Relaxed structures from a DFT study of randomly placed Hf atoms on Ru sites in Ru (P63/mmc); 12.0 per 100 lattice sites

They can include metastable forms, forms that only their symmetry keeps from distorting, and reference structures, such as a clean host or a free molecule. Many lattices were held, and may come from another functional. Learned potentials proposed many of the starting structures, and made any amorphous part.

A periodic cell (23 Hf and 169 Ru atoms), relaxed in PBEsol with the lattice free:
192
Lattice="5.4597 -9.463 -8.7014 10.9161 0.0061 8.6924 -5.4501 -9.434 8.6758" pbc="T T T"
Hf 6.728 -8.713 -5.604
Ru 5.4 -11.094 -5.457
Ru 4.021 -8.687 -5.417
Ru 6.795 -10.325 -3.368
Ru 9.464 -10.335 -3.361
Ru 2.74 -12.607 -3.293
Ru 5.429 -12.643 -3.339
Ru 4.123 -10.238 -3.279
Hf 8.162 -8.003 -3.276
Ru 2.692 -7.843 -3.29
Ru 5.382 -7.828 -3.291
Ru 4.083 -5.507 -3.231
Ru 6.763 -13.432 -1.214
Ru 2.752 -11.1 -1.185
Ru 5.439 -11.14 -1.201
Ru 8.078 -11.059 -1.222
Ru 3.978 -8.631 -1.189
Ru 2.75 -15.762 -1.133
Ru 1.432 -13.467 -1.131
Ru 4.075 -13.404 -1.121
Hf 10.722 -11.069 -1.056
Ru 1.367 -8.579 -1.081
Ru 2.739 -6.315 -1.129
Ru 5.424 -6.235 -1.108
Hf 1.363 -3.933 -1.108
Ru 4.123 -3.941 -1.133
Hf 6.679 -8.713 -0.952
Ru 9.475 -8.586 -1.029
Hf 12.277 -8.575 -0.955
Ru 8.187 -6.239 -0.988
Hf 4.103 -10.293 0.898
Ru -0.028 -17.306 0.997
Ru 2.769 -17.326 0.961
Ru 1.39 -15.038 1.038
Ru 4.096 -14.991 1.044
Ru 6.758 -14.984 0.999
Ru 2.757 -12.67 0.998
Hf 8.142 -12.571 1.025
Ru 2.672 -7.803 1.038
Ru 4.04 -5.488 0.998
Ru 6.812 -5.486 1.019
Ru 5.417 -3.166 0.983
Ru 1.366 -0.855 0.976
Hf 11.056 -12.84 1.075
Ru 5.43 -12.668 1.06
Ru 1.351 -10.153 1.131
Ru 15.017 -10.219 1.095
Ru 9.483 -10.08 1.097
Ru -0.001 -7.877 1.074
Ru 5.453 -7.794 1.113
Ru 1.364 -5.521 1.117
Ru 9.57 -5.477 1.12
Ru -0.025 -3.132 1.117
Ru 2.724 -3.139 1.106
Hf 0.048 -12.619 1.198
Ru 6.84 -10.214 1.193
Ru 12.319 -10.23 1.169
Ru 10.873 -7.853 1.2
Ru 13.68 -7.851 1.167
Ru 8.185 -7.795 1.195
Ru 4.153 -18.139 3.143
Ru 2.733 -15.744 3.137
Ru 4.048 -13.357 3.136
Ru 5.332 -1.572 3.121
Ru 5.508 -15.819 3.161
Ru 0.005 -15.664 3.24
Ru 8.151 -15.659 3.169
Ru 6.871 -13.399 3.231
Ru 2.654 -11.091 3.241
Ru 5.493 -11.067 3.209
Ru 13.725 -11.056 3.247
Hf 3.991 -8.688 3.229
Ru -0.015 -6.318 3.246
Ru 2.63 -6.262 3.244
Ru 1.344 -3.937 3.194
Ru 3.991 -3.922 3.212
Ru 9.636 -3.934 3.243
Ru 2.725 -1.621 3.206
Ru -1.376 -13.415 3.301
Ru 1.427 -13.446 3.332
Ru 9.541 -13.424 3.268
Ru 12.37 -13.45 3.311
Ru -0.018 -10.974 3.315
Ru 8.118 -11.005 3.338
Ru 1.277 -8.656 3.268
Ru 6.879 -8.671 3.269
Ru -1.349 -8.648 3.274
Ru 9.535 -8.563 3.307
Ru 12.288 -8.575 3.26
Ru 8.265 -6.266 3.281
Ru 10.916 -6.268 3.26
Ru 13.68 -6.292 3.276
Hf 5.485 -6.244 3.321
Ru -1.373 -3.95 3.276
Hf 6.922 -3.75 3.254
Hf 10.888 -10.971 3.362
Hf 8.214 -17.308 5.21
Hf 6.787 -0.991 5.247
Ru 10.93 -3.117 5.346
Ru 5.492 -17.386 5.394
Ru 1.299 -14.951 5.446
Hf 4.094 -14.977 5.39
Ru 12.362 -14.999 5.425
Ru 0.017 -12.601 5.396
Ru 11.027 -12.644 5.436
Ru -2.69 -12.549 5.378
Ru 8.309 -12.461 5.447
Ru -1.363 -10.221 5.431
Ru 1.33 -10.215 5.439
Ru 12.385 -10.154 5.396
Ru 9.488 -10.109 5.439
Ru -2.709 -7.881 5.421
Ru -0.008 -7.871 5.401
Ru 10.932 -7.859 5.436
Ru 8.162 -7.807 5.445
Ru -1.362 -5.516 5.425
Ru 1.31 -5.531 5.376
Ru 3.987 -5.518 5.354
Ru 9.595 -5.477 5.424
Ru 12.301 -5.525 5.364
Ru 5.404 -3.28 5.415
Ru 2.677 -3.17 5.388
Ru 6.86 -14.968 5.463
Hf 9.627 -14.851 5.462
Ru 2.679 -12.608 5.457
Hf 5.657 -12.609 5.456
Hf 4.075 -10.238 5.547
Ru 6.885 -10.16 5.47
Ru 5.487 -7.885 5.484
Ru 2.672 -7.823 5.49
Ru 6.931 -5.487 5.464
Ru 8.32 -3.183 5.496
Ru -2.693 -10.972 7.535
Hf 10.916 -10.95 7.48
Ru 1.338 -8.679 7.544
Ru 2.636 -6.265 7.55
Ru 3.985 -3.961 7.474
Ru 6.931 -3.887 7.525
Ru 9.602 -18.121 7.576
Ru 10.947 -15.742 7.621
Ru 1.377 -13.359 7.597
Ru -0.015 -11.013 7.571
Ru 2.706 -11.024 7.646
Ru -4.085 -8.664 7.604
Ru -1.361 -8.673 7.558
Ru 4.043 -8.676 7.631
Ru 6.88 -8.688 7.642
Ru 9.541 -8.57 7.63
Ru -0.009 -6.328 7.584
Hf 5.473 -6.261 7.603
Ru 8.265 -6.289 7.642
Ru 10.89 -6.325 7.599
Ru 8.233 -1.569 7.648
Ru 10.9 -1.529 7.599
Ru 8.196 -15.688 7.727
Ru 5.471 -15.645 7.665
Ru 6.912 -13.397 7.711
Ru 9.567 -13.371 7.692
Ru 4.102 -13.344 7.67
Ru 5.531 -10.992 7.726
Ru 8.144 -11.018 7.66
Ru 9.539 -3.931 7.653
Ru 2.769 -12.572 9.731
Ru 1.351 -10.3 9.739
Ru 4.125 -10.267 9.732
Ru -1.406 -10.214 9.695
Ru -0.051 -7.868 9.666
Ru 9.57 -14.992 9.792
Ru 6.844 -14.939 9.834
Ru 5.505 -12.59 9.778
Ru 8.178 -12.56 9.832
Ru 6.878 -10.217 9.832
Ru 9.53 -10.174 9.825
Hf 2.753 -7.872 9.769
Ru 5.586 -7.902 9.823
Ru 8.218 -7.864 9.782
Ru 4.11 -5.562 9.803
Ru 6.951 -5.595 9.85
Ru 9.585 -5.488 9.775
Ru 8.269 -3.115 9.8
Ru 2.854 -10.916 11.845
Ru 1.291 -8.679 11.811
Ru 5.508 -10.992 11.931
Ru 8.228 -11.012 11.935
Ru 4.244 -8.699 11.915
Ru 5.49 -6.324 11.875
Ru 6.866 -13.353 11.962
Ru 6.885 -8.656 11.978
Ru 8.225 -6.309 11.975
Ru 4.203 -10.247 14.122
Ru 6.86 -10.24 14.113
Ru 5.568 -7.892 14.126

A periodic cell (23 Hf and 169 Ru atoms), relaxed in PBEsol with the lattice free:
192
Lattice="-8.1788 9.4356 -4.3278 -2.7353 4.7338 13.036 10.9285 9.4565 0.0014" pbc="T T T"
Ru -4.06 13.441 -3.294
Ru -1.288 13.395 -3.317
Ru 2.73 15.723 -3.307
Ru 0.058 15.763 -3.335
Ru 1.412 18.047 -3.313
Ru -6.842 8.604 -3.243
Hf -2.689 11.016 -3.248
Ru -5.448 11.058 -3.228
Ru -6.839 10.219 -1.257
Ru -4.059 5.491 -1.212
Ru -5.402 7.858 -1.229
Ru -2.767 7.885 -1.161
Ru -4.117 10.155 -1.154
Ru -5.388 12.656 -1.179
Ru 4.071 14.947 -1.153
Hf -1.344 15.053 -1.184
Ru 2.68 17.246 -1.174
Ru -1.337 5.561 -1.072
Ru 0.061 7.865 -1.137
Ru 2.732 7.864 -1.073
Ru -1.272 10.199 -1.141
Ru 1.357 10.237 -1.069
Ru 3.999 10.179 -1.081
Ru 6.89 10.193 -1.097
Ru 0.026 12.526 -1.144
Ru 2.758 12.565 -1.079
Ru 8.145 12.573 -1.096
Ru -2.724 12.661 -1.13
Ru 5.478 12.695 -1.072
Ru 1.402 14.903 -1.121
Ru 0.035 17.404 -1.102
Hf -6.905 8.577 0.919
Hf -5.516 11.099 0.931
Ru -1.314 3.952 0.956
Ru 0.096 6.237 0.98
Ru -2.745 6.257 0.953
Ru 2.748 6.318 1.046
Ru 5.461 6.349 0.993
Hf 5.371 10.986 1.032
Ru -6.805 13.378 1.045
Ru -4.051 13.525 1.014
Ru 2.64 15.636 1.037
Ru 0.029 1.622 1.079
Ru 1.365 3.942 1.075
Ru -4.12 8.646 1.059
Ru 4.08 8.591 1.1
Ru 6.841 8.58 1.091
Ru 1.464 8.676 1.055
Ru -8.151 11.036 1.105
Hf -2.692 11.028 1.055
Ru 0.073 10.968 1.092
Ru 2.666 11.026 1.13
Ru 1.404 13.348 1.068
Ru 4.008 13.349 1.121
Ru 6.868 13.378 1.119
Hf 5.499 15.583 1.074
Ru -2.752 15.833 1.127
Ru -1.363 18.042 1.124
Ru 1.329 18.044 1.087
Hf -1.294 8.501 1.158
Hf 8.287 11.004 1.175
Hf -1.283 13.468 1.22
Ru 0.051 15.802 1.153
Ru 1.455 5.509 3.142
Hf -1.416 5.56 3.144
Ru 4.061 5.557 3.219
Ru -2.858 7.899 3.206
Ru 5.447 7.972 3.225
Ru -8.224 12.627 3.246
Ru 0.026 3.119 3.267
Ru -5.498 7.822 3.268
Ru 0.16 7.857 3.254
Ru 2.762 7.881 3.28
Ru -4.015 10.233 3.313
Ru 1.327 10.209 3.273
Ru 4.065 10.215 3.332
Ru 6.753 10.214 3.327
Ru 9.683 10.178 3.283
Ru -1.346 10.321 3.343
Ru 0.035 12.543 3.336
Ru 2.715 12.573 3.305
Ru 5.491 12.604 3.298
Ru 8.152 12.662 3.279
Hf -5.343 12.774 3.343
Ru 1.304 14.884 3.262
Ru 4.069 14.862 3.33
Ru -4.021 15.047 3.276
Ru -2.712 17.367 3.307
Ru -0.055 17.355 3.303
Ru 1.352 19.711 3.347
Ru -4.152 5.505 3.367
Ru -2.655 12.643 3.404
Ru -1.36 15.042 3.377
Hf 2.627 17.139 3.392
Hf -6.792 10.223 3.513
Ru 2.818 6.337 5.441
Hf -1.349 8.675 5.358
Ru 2.721 11.017 5.402
Hf 8.208 11.035 5.429
Ru -9.526 13.347 5.427
Ru 1.345 13.39 5.41
Ru 4.108 13.371 5.41
Ru 5.39 15.69 5.416
Ru 0.006 20.47 5.425
Ru -1.342 3.954 5.48
Ru -2.817 6.235 5.529
Hf 0.129 6.195 5.527
Hf -4.286 8.684 5.492
Ru 1.456 8.707 5.47
Ru 4.133 8.703 5.452
Ru -2.724 11.138 5.487
Ru 0.042 11.07 5.501
Ru 5.402 11.055 5.454
Ru -6.86 13.382 5.514
Ru -1.338 13.422 5.453
Ru 6.789 13.426 5.485
Ru -5.409 15.717 5.484
Ru -2.713 15.794 5.476
Ru 0.017 15.785 5.452
Ru -4.01 18.134 5.467
Ru -1.354 18.1 5.494
Ru 1.301 18.149 5.534
Ru -8.236 11.031 5.573
Ru -5.464 11.116 5.611
Ru -4.037 13.433 5.558
Ru 2.71 15.671 5.591
Ru 3.995 18.088 5.593
Ru -2.685 7.853 7.646
Ru 0.04 7.921 7.644
Ru 2.791 7.895 7.555
Ru -6.821 10.218 7.643
Ru 1.334 10.253 7.56
Ru -8.164 12.557 7.636
Ru -2.702 12.63 7.642
Ru -0.05 12.607 7.609
Hf 2.733 12.631 7.634
Ru 5.525 12.591 7.608
Ru -5.448 12.665 7.643
Ru -6.778 14.976 7.573
Ru -4.034 14.979 7.6
Ru -1.358 14.984 7.612
Ru 1.271 14.985 7.593
Ru 4.146 14.971 7.602
Ru 6.797 14.981 7.636
Ru -5.44 17.335 7.604
Ru -2.704 17.337 7.626
Ru -0.023 17.308 7.645
Ru 2.68 17.317 7.62
Ru -1.344 19.659 7.596
Ru -0.019 21.986 7.604
Ru -1.384 5.499 7.69
Ru 1.416 5.606 7.702
Ru -5.567 7.802 7.693
Ru -1.375 10.237 7.652
Ru 4.12 10.229 7.653
Ru 6.797 10.228 7.679
Ru -4.048 10.321 7.669
Ru 8.19 12.641 7.683
Ru 1.354 19.688 7.658
Ru -2.747 6.241 9.741
Ru 0.004 6.28 9.719
Ru -5.488 11.077 9.749
Ru -6.845 13.365 9.686
Hf -4.098 8.667 9.761
Ru -1.357 8.693 9.792
Hf 1.386 8.687 9.786
Ru -8.197 10.993 9.754
Ru 5.447 11.04 9.78
Ru -2.668 11.08 9.79
Ru -0.021 11.085 9.762
Ru -4.067 13.324 9.808
Ru 1.315 13.334 9.84
Ru 4.17 13.331 9.833
Ru -1.348 13.416 9.764
Ru 6.833 13.397 9.771
Hf 2.715 15.709 9.833
Ru 5.487 15.691 9.807
Ru -2.658 15.759 9.757
Ru -0.057 15.764 9.777
Ru -1.356 18.095 9.801
Ru 1.315 18.138 9.764
Ru 4.055 18.131 9.778
Ru 2.789 11.06 9.857
Hf -1.354 5.512 11.934
Ru -1.338 10.219 11.882
Ru 5.473 12.614 11.947
Ru 2.741 12.657 11.917
Ru 6.814 14.944 11.9
Ru -2.695 7.927 11.973
Ru 0.016 7.945 12.015
Ru 1.352 10.294 11.975
Ru 4.107 10.255 11.961

A periodic cell (23 Hf and 169 Ru atoms), relaxed in PBEsol with the lattice free:
192
Lattice="1.3618 -2.3716 13.0307 -12.2672 -7.0961 0.0046 6.8152 -11.8241 -4.3379" pbc="T T T"
Ru -5.354 -17.365 -3.352
Ru 4.105 -10.21 -3.407
Ru -4.055 -14.988 -3.332
Hf 0.073 -12.715 -3.289
Ru 5.496 -12.619 -3.268
Ru -2.714 -17.38 -3.228
Ru -1.372 -15.071 -3.216
Ru 1.378 -15.069 -3.235
Ru 2.809 -12.606 -3.214
Ru 4.12 -13.506 -1.157
Ru -5.525 -11.022 -1.155
Hf 5.523 -11.004 -1.182
Ru -4.111 -8.614 -1.151
Ru -4.001 -18.165 -1.089
Ru -2.66 -15.808 -1.071
Ru -0.014 -15.79 -1.118
Hf -5.361 -15.603 -1.053
Ru -6.858 -13.321 -1.07
Ru -4.049 -13.335 -1.124
Hf 2.606 -11.075 -1.076
Ru -2.728 -11.033 -1.071
Ru 4.038 -8.625 -1.075
Ru -2.725 -6.295 -1.073
Ru 1.368 -3.94 -1.074
Ru 1.336 -13.511 -1.005
Ru -1.397 -13.412 -1.048
Ru -8.171 -10.981 -1.02
Ru -0.049 -11.016 -0.979
Ru -6.82 -8.674 -1.031
Ru -1.423 -8.653 -0.984
Ru 1.346 -8.619 -0.957
Ru 2.659 -6.304 -1.023
Ru 0.008 -6.215 -1.011
Ru -0.039 -12.625 1.009
Ru -4.149 -5.551 1.023
Ru -2.726 -17.357 1.1
Ru 1.325 -15.073 1.053
Ru -1.351 -14.989 1.078
Hf -5.505 -12.726 1.093
Ru -2.666 -12.668 1.127
Ru -8.243 -12.565 1.07
Ru 2.666 -12.61 1.091
Ru -9.539 -10.222 1.078
Ru -6.868 -10.216 1.106
Hf -4.086 -10.185 1.075
Ru -1.339 -10.239 1.112
Ru 1.366 -10.242 1.147
Ru -10.878 -7.854 1.076
Ru -8.167 -7.889 1.089
Ru -2.722 -7.863 1.06
Ru 2.775 -7.875 1.071
Ru -5.508 -7.834 1.103
Ru -0.062 -7.819 1.065
Ru -6.813 -5.539 1.083
Ru -1.332 -5.496 1.069
Ru 1.362 -5.527 1.115
Ru -2.747 -3.241 1.113
Ru 0.028 -3.149 1.076
Ru -5.408 -17.325 1.168
Ru -6.857 -15.047 1.19
Ru -4.021 -15.013 1.161
Hf 5.377 -12.626 1.211
Ru 4.068 -10.158 1.189
Ru -4.083 -18.177 3.205
Ru -1.348 -18.18 3.187
Ru -0.058 -15.853 3.203
Ru -2.726 -15.768 3.211
Hf 1.372 -13.408 3.181
Ru -8.15 -11.019 3.228
Ru -0.056 -11.039 3.229
Ru -1.429 -8.739 3.235
Hf -2.72 -6.256 3.158
Ru 2.752 -6.243 3.237
Ru -4.136 -3.953 3.241
Ru 1.435 -3.956 3.16
Ru -1.352 -3.884 3.212
Ru 0.089 -1.579 3.155
Ru 2.654 -15.854 3.258
Ru -5.421 -15.735 3.254
Ru -6.845 -13.407 3.347
Ru -4.069 -13.434 3.303
Ru -1.407 -13.412 3.278
Ru -5.509 -11.008 3.347
Ru -2.737 -11.04 3.287
Ru 2.77 -11.014 3.264
Ru 5.501 -11.006 3.328
Ru -9.527 -8.666 3.273
Ru -6.802 -8.691 3.256
Ru -4.151 -8.688 3.28
Ru 4.121 -8.659 3.292
Hf 1.323 -8.624 3.265
Ru -8.172 -6.325 3.258
Ru -5.521 -6.336 3.289
Ru 0.057 -6.216 3.273
Ru 6.897 -13.351 3.351
Ru 4.1 -13.343 3.354
Ru -1.407 -14.972 5.318
Ru 4.112 -10.209 5.349
Hf 0.163 -3.236 5.294
Ru 0.017 -17.46 5.399
Hf -2.705 -17.354 5.414
Ru -5.456 -17.338 5.418
Ru -6.787 -15.022 5.39
Ru 4.074 -14.951 5.426
Ru -8.217 -12.554 5.377
Ru -5.424 -12.606 5.354
Ru -2.761 -12.58 5.403
Ru 2.734 -12.574 5.414
Ru 5.482 -12.63 5.443
Ru -0.011 -12.523 5.403
Ru -4.13 -10.296 5.426
Ru -1.365 -10.284 5.4
Ru -9.438 -10.227 5.433
Ru 1.358 -10.235 5.401
Ru -10.838 -7.852 5.387
Ru -8.179 -7.917 5.41
Ru -5.527 -7.888 5.444
Ru 0.009 -7.834 5.444
Ru 1.408 -5.586 5.427
Ru -6.827 -5.545 5.4
Ru -1.359 -5.533 5.427
Ru -2.853 -3.209 5.353
Ru -4.047 -19.733 5.465
Ru -4.104 -14.938 5.475
Ru -6.813 -10.264 5.486
Hf -2.752 -7.937 5.543
Ru 2.79 -7.846 5.491
Ru -4.155 -5.506 5.462
Hf 1.3 -15.044 5.602
Ru -5.398 -15.827 7.53
Hf -1.418 -13.468 7.499
Hf -6.839 -13.361 7.505
Hf 2.768 -11.06 7.533
Ru -0.067 -10.966 7.532
Ru 5.508 -11.019 7.549
Ru 1.343 -8.593 7.516
Ru 0.034 -6.299 7.544
Hf -1.428 -3.826 7.55
Ru -1.338 -18.221 7.646
Ru -4.092 -18.139 7.644
Ru -0.065 -15.956 7.624
Ru 2.742 -15.93 7.607
Ru -4.114 -13.417 7.627
Ru 1.377 -13.395 7.6
Ru 4.108 -13.427 7.608
Ru 6.865 -13.36 7.593
Ru -8.189 -10.963 7.627
Ru -5.435 -10.997 7.624
Ru -2.749 -10.965 7.589
Ru -9.558 -8.672 7.595
Ru -6.819 -8.697 7.599
Ru 4.074 -8.664 7.579
Ru -5.468 -6.343 7.598
Ru -2.773 -6.332 7.619
Ru 2.673 -6.293 7.641
Ru 1.443 -3.955 7.647
Ru -2.771 -15.802 7.66
Ru -4.16 -8.721 7.678
Ru -1.327 -8.672 7.703
Ru -5.432 -17.439 9.74
Hf -6.8 -15.055 9.849
Ru -4.037 -14.984 9.784
Ru -1.411 -15.022 9.806
Ru -8.219 -12.55 9.831
Ru -5.447 -12.575 9.808
Ru -2.782 -12.583 9.837
Hf -0.002 -12.56 9.837
Ru 2.813 -12.577 9.796
Ru -6.809 -10.285 9.789
Ru -4.127 -10.277 9.792
Ru 4.138 -10.316 9.842
Ru -9.517 -10.234 9.802
Ru -1.44 -10.234 9.785
Ru -8.158 -7.963 9.772
Ru -2.777 -7.967 9.766
Ru -5.485 -7.912 9.804
Ru -0.026 -7.841 9.791
Ru 2.734 -7.782 9.767
Ru -4.171 -5.624 9.768
Hf -1.397 -5.623 9.805
Ru 1.398 -5.479 9.795
Ru 0.084 -3.105 9.788
Hf 1.371 -10.041 9.891
Ru -9.511 -8.699 11.897
Ru -4.119 -8.71 11.943
Ru -5.465 -6.332 11.928
Ru 1.464 -3.958 11.94
Ru -8.161 -11.013 11.989
Ru -6.819 -8.713 11.952
Ru -2.781 -6.402 11.982
Ru 0.066 -6.315 12.02
Hf -1.327 -3.905 12.044
